DFT results

1. C13H4O2S5 (space group P-1): r2SCAN+rVV10 shifted to the HSE06 gap refractive index for 589 nm light polarised at an angle of 26° to the a-axis 1.91, refractive index (589 nm, 22° from c) 2.48, refractive index n at 47° from [010] (λ = 589 nm) 2.66
2. PbZrCl6 (space group C2/m): r2SCAN shifted to the HSE06 gap with spin–orbit coupling refractive index for 589 nm light polarised parallel to the b-axis 1.98, refractive index (589 nm, 24° from c) 2.09, refractive index for 589 nm light polarised at an angle of 39° to the a-axis 2.18
3. SrAl12O19 (space group P63mc, hexagonal): r2SCAN shifted to the HSE06 gap n(E ⊥ c) at 589 nm 1.73, refractive index at 589 nm for light polarized along c 1.72 [expt.: SrAl12O19 (P63/mmc): refractive index 1.702 (at 589 nm, in the basal plane), refractive index 1.694 (at 589 nm, along c)]
4. Na2CdZrS4 (space group P2/m): r2SCAN shifted to the HSE06 gap n (λ = 589 nm, E nearly ⊥ ab) 2.49, refractive index for 589 nm light polarised parallel to the b-axis 2.78, refractive index for 589 nm light polarised at an angle of 7° to the a-axis 2.86
5. Li3VCl6 (space group C2, monoclinic): r2SCAN+U shifted to the HSE06 gap refractive index (589 nm, 7° from c) 1.79, refractive index at 589 nm nearly normal to the bc plane 1.81, refractive index for 589 nm light polarised parallel to the b-axis 1.83
6. CaP2O6 (space group C2/c, monoclinic): r2SCAN shifted to the HSE06 gap refractive index (589 nm, 5° from c) 1.55, refractive index for 589 nm light polarised parallel to the b-axis 1.59, refractive index at 589 nm nearly normal to the bc plane 1.59 [expt.: CaP2O6 (phase not stated): refractive index 1.595 (at 589 nm, in the basal plane, uniaxial form)]
7. Li2GdTmF8 (space group I-4): r2SCAN shifted to the HSE06 gap n(E ⊥ c) at 589 nm 1.46, refractive index at 589 nm for light polarized along c 1.47
8. NH4(H3PO4)(H2PO4) (space group P21/c, monoclinic): r2SCAN+rVV10 shifted to the HSE06 gap refractive index for 589 nm light polarised at an angle of 37° to the a-axis 1.49, refractive index for 589 nm light polarised parallel to the b-axis 1.54, refractive index (589 nm, 24° from c) 1.55
9. Ca2PbSe3 (space group Immm): r2SCAN+rVV10 shifted to the HSE06 gap RI at 589 nm (along a) 2.83, refractive index for 589 nm light polarised parallel to the b-axis 3.55, refractive index at 589 nm for light polarized along c 2.86
10. Cs4NpO5 (space group I4/m, tetragonal): r2SCAN+rVV10 shifted to the HSE06 gap n(E ⊥ c) at 589 nm 1.87, refractive index at 589 nm for light polarized along c 1.82
11. 6H-PbI2: r2SCAN+rVV10 shifted to the HSE06 gap n(E ⊥ c) at 589 nm 2.68, refractive index at 589 nm for light polarized along c 2.62 [expt.: PbI2 (P-3m1): refractive index 2.8 (at 589 nm, in the basal plane), refractive index 2.13 (at 589 nm, along c)]
12. C30H36N2O2 (space group P-1, triclinic): r2SCAN+rVV10 shifted to the HSE06 gap refractive index (589 nm, 43° from c) 1.58, refractive index for 589 nm light polarised at an angle of 25° to the a-axis 1.88, refractive index n at 31° from [010] (λ = 589 nm) 2.07
13. Ba2CdO2I2 (space group C2/m, monoclinic): r2SCAN+rVV10 shifted to the HSE06 gap refractive index at 589 nm nearly normal to the bc plane 2.05, refractive index for 589 nm light polarised parallel to the b-axis 2.08, refractive index (589 nm, 9° from c) 2.12
14. C4H14N2O16Se6Zn2 (space group P-1, triclinic): r2SCAN+rVV10 shifted to the HSE06 gap refractive index n at 53° from [010] (λ = 589 nm) 1.79, refractive index (589 nm, 14° from c) 1.81, refractive index for 589 nm light polarised at an angle of 26° to the a-axis 1.90
15. RbKAgAs (space group P21/m): r2SCAN+rVV10 shifted to the HSE06 gap refractive index for 589 nm light polarised at an angle of 38° to the a-axis 2.64, refractive index (589 nm, 52° from c) 3.26, refractive index for 589 nm light polarised parallel to the b-axis 3.63
16. CsUOSe2 (space group P21/m, monoclinic): r2SCAN+rVV10 shifted to the HSE06 gap refractive index for 589 nm light polarised at an angle of 25° to the a-axis 2.05, refractive index (589 nm, 40° from c) 2.22, refractive index for 589 nm light polarised parallel to the b-axis 2.41
17. ScTaO4 (space group Pnc2): r2SCAN shifted to the HSE06 gap RI at 589 nm (along a) 2.19, refractive index for 589 nm light polarised parallel to the b-axis 2.16, refractive index at 589 nm for light polarized along c 2.08
18. MnGa2I6Cl2 (space group C2/m, monoclinic): r2SCAN+U+rVV10 shifted to the HSE06 gap n (λ = 589 nm, E nearly ⊥ ab) 2.02, refractive index for 589 nm light polarised parallel to the b-axis 2.14, refractive index for 589 nm light polarised at an angle of 10° to the a-axis 2.18
19. (C6H10N2)Br2 (space group P-1, triclinic): r2SCAN+rVV10 shifted to the HSE06 gap refractive index for 589 nm light polarised at an angle of 39° to the a-axis 1.67, refractive index for 589 nm light polarised at an angle of 53° to the a-axis 1.90, refractive index n at 42° from [010] (λ = 589 nm) 1.94
20. alpha-PbO2-type MnF2: r2SCAN+U shifted to the HSE06 gap RI at 589 nm (along a) 1.52, refractive index for 589 nm light polarised parallel to the b-axis 1.51, refractive index at 589 nm for light polarized along c 1.52 [expt.: MnF2 (P42/mnm): refractive index 1.472 (at 589 nm, in the basal plane), refractive index 1.501 (at 589 nm, along c)]
21. AsIO5 (space group Cc): r2SCAN shifted to the HSE06 gap refractive index for 589 nm light polarised at an angle of 50° to the a-axis 1.99, refractive index for 589 nm light polarised parallel to the b-axis 2.09, refractive index (589 nm, 24° from c) 2.17
22. LiCuSnS3 (space group P21/m, monoclinic): r2SCAN shifted to the HSE06 gap refractive index for 589 nm light polarised at an angle of 26° to the a-axis 2.66, refractive index for 589 nm light polarised parallel to the b-axis 2.85, refractive index (589 nm, 40° from c) 3.90
23. BiRhO3 (space group R3c): r2SCAN shifted to the HSE06 gap n(E ⊥ c) at 589 nm 3.55, refractive index at 589 nm for light polarized along c 3.31
24. MnThTe3 (space group Cmcm, orthorhombic): r2SCAN+rVV10 shifted to the HSE06 gap RI at 589 nm (along a) 4.41, refractive index for 589 nm light polarised parallel to the b-axis 4.40, refractive index at 589 nm for light polarized along c 4.45